DFT results

GaSb (gallium antimonide), As$_{\mathrm{i}}$
functional: HSE
nearest-neighbor As-Ga distance (charge state +1): 2.33 Å
nearest-neighbor As-Ga distance (charge state 0): 2.37 Å
nearest-neighbor As-Ga distance (charge state -1): 2.32 Å